* individual Cu adatom at the Ag(111) B-step with triangular microfacets: transition-state theory on PBEsol with r²SCAN+rVV10's prefactor (remark: the same calculation in r2SCAN+rVV10 missed its lab check on barriers; the prefactor is assumed, and may be tenfold off; only a scale, as the barrier is under 3 kT) push-out rate per path for descending the step at 400 °C 1.2e+11 s⁻¹
* individual Zr adatom at the Pt(111) B-step with triangular microfacets: transition-state theory on RPBE with PBEsol's prefactor (remark: the same calculation in r2SCAN+rVV10 missed its lab check on barriers; the adatom is metastable, as it's lower once it enters or rearranges the surface; the program warned about an electronic state; the prefactor is assumed, and may be tenfold off; only a scale, as the barrier is under 3 kT) push-out rate per path for descending the step at 25 °C 4.6e+11 s⁻¹, push-out rate per path for descending the step at 100 °C 6.6e+11 s⁻¹, push-out rate per path for descending the step at 250 °C 9.9e+11 s⁻¹, push-out rate per path for descending the step at 400 °C 1.2e+12 s⁻¹
* Nb monomer at a close-packed step on Ni(100): transition-state theory on RPBE (remark: the same calculation in r2SCAN+rVV10 missed its lab check on barriers; the adatom is metastable, as it's lower once it enters or rearranges the surface; the prefactor is assumed, and may be tenfold off) push-out rate per path for descending the step at 25 °C 670000 s⁻¹, push-out rate per path for descending the step at 100 °C 1.4e+07 s⁻¹, push-out rate per path for descending the step at 250 °C 4.8e+08 s⁻¹, push-out rate per path for descending the step at 400 °C 3.3e+09 s⁻¹
* individual W adatom at the Ir(111) B-step with triangular microfacets: transition-state theory on RPBE with r²SCAN+rVV10's prefactor (remark: the same calculation in r2SCAN+rVV10 missed its lab check on barriers; the search for paths was incomplete; the adatom is metastable, as it's lower once it enters or rearranges the surface; a saddle lies slightly off the traced path; the prefactor is assumed, and may be tenfold off) push-out rate per path for descending the step at 25 °C 640000 s⁻¹, push-out rate per path for descending the step at 100 °C 1.4e+07 s⁻¹, push-out rate per path for descending the step at 250 °C 4.7e+08 s⁻¹, push-out rate per path for descending the step at 400 °C 3.3e+09 s⁻¹
* isolated Cu adatom at the A-type step (square microfacet) of Zr(0001): transition-state theory on RPBE with PBEsol's prefactor (remark: the same calculation in r2SCAN+rVV10 missed its lab check on barriers; the program warned about an electronic state; the slab's magnetism may be an artefact; the prefactor is assumed, and may be tenfold off) push-out rate per path for descending the step at 25 °C 110000 s⁻¹, push-out rate per path for descending the step at 100 °C 3.1e+06 s⁻¹, push-out rate per path for descending the step at 250 °C 1.4e+08 s⁻¹, push-out rate per path for descending the step at 400 °C 1.2e+09 s⁻¹
* single Pd adatom at a close-packed step of fcc Co(100): transition-state theory on RPBE (remark: the same calculation in r2SCAN+rVV10 missed its lab check on barriers; the prefactor is assumed, and may be tenfold off) push-out rate per path for descending the step at 25 °C 0.00039 s⁻¹, push-out rate per path for descending the step at 100 °C 0.57 s⁻¹, push-out rate per path for descending the step at 250 °C 2300 s⁻¹, push-out rate per path for descending the step at 400 °C 240000 s⁻¹
* individual Ir adatom at the Hf(0001) B-step with triangular microfacets: transition-state theory on r²SCAN+rVV10 with PBEsol's prefactor (remark: this method missed its lab check on barriers; the adatom is metastable, as it's lower once it enters or rearranges the surface; the program warned about an electronic state; the slab's magnetism may be an artefact; the prefactor is assumed, and may be tenfold off) push-out rate per path for descending the step at 25 °C 550 s⁻¹, push-out rate per path for descending the step at 100 °C 48000 s⁻¹, push-out rate per path for descending the step at 250 °C 7.9e+06 s⁻¹, push-out rate per path for descending the step at 400 °C 1.3e+08 s⁻¹
* a single Pd adatom at a close-packed step of Mo(110): transition-state theory on PBEsol with r²SCAN+rVV10's prefactor (remark: the same calculation in r2SCAN+rVV10 missed its lab check on barriers; the prefactor is assumed, and may be tenfold off) push-out rate per path for descending the step at 25 °C 2.7e-06 s⁻¹, push-out rate per path for descending the step at 100 °C 0.0099 s⁻¹, push-out rate per path for descending the step at 250 °C 110 s⁻¹, push-out rate per path for descending the step at 400 °C 20000 s⁻¹
* a single Mg adatom at a close-packed step of Au(100): transition-state theory on r²SCAN+rVV10 (remark: this method missed its lab check on barriers; the prefactor is assumed, and may be tenfold off) push-out rate per path for descending the step at 25 °C 2.1e+07 s⁻¹, push-out rate per path for descending the step at 100 °C 2.6e+08 s⁻¹, push-out rate per path for descending the step at 250 °C 4.6e+09 s⁻¹, push-out rate per path for descending the step at 400 °C 2.3e+10 s⁻¹
* a single Zn adatom at a close-packed step of V(110): transition-state theory on PBEsol (remark: the same calculation in r2SCAN+rVV10 missed its lab check on barriers; the prefactor is assumed, and may be tenfold off) push-out rate per path for descending the step at 25 °C 14000 s⁻¹, push-out rate per path for descending the step at 100 °C 550000 s⁻¹, push-out rate per path for descending the step at 250 °C 3.7e+07 s⁻¹, push-out rate per path for descending the step at 400 °C 3.9e+08 s⁻¹
* isolated Zn adatom at the A-type step (square microfacet) of Rh(111): transition-state theory on PBEsol (remark: the same calculation in r2SCAN+rVV10 missed its lab check on barriers; the prefactor is assumed, and may be tenfold off) push-out rate per path for descending the step at 25 °C 0.047 s⁻¹, push-out rate per path for descending the step at 100 °C 26 s⁻¹, push-out rate per path for descending the step at 250 °C 33000 s⁻¹, push-out rate per path for descending the step at 400 °C 1.8e+06 s⁻¹
* isolated Zr adatom at the A-type step (square microfacet) of Al(111): transition-state theory on PBEsol with r²SCAN+rVV10's prefactor (remark: the same calculation in r2SCAN+rVV10 missed its lab check on barriers; the adatom is metastable, as it's lower once it enters or rearranges the surface; the prefactor is assumed, and may be tenfold off) push-out rate per path for descending the step at 25 °C 1.6e+09 s⁻¹, push-out rate per path for descending the step at 100 °C 6.8e+09 s⁻¹, push-out rate per path for descending the step at 250 °C 3.5e+10 s⁻¹, push-out rate per path for descending the step at 400 °C 8.6e+10 s⁻¹
* Ag monomer at a close-packed step on Nb(110): transition-state theory on PBEsol (remark: the same calculation in r2SCAN+rVV10 missed its lab check on barriers; the prefactor is assumed, and may be tenfold off) push-out rate per path for descending the step at 25 °C 4.4e-06 s⁻¹, push-out rate per path for descending the step at 100 °C 0.014 s⁻¹, push-out rate per path for descending the step at 250 °C 130 s⁻¹, push-out rate per path for descending the step at 400 °C 21000 s⁻¹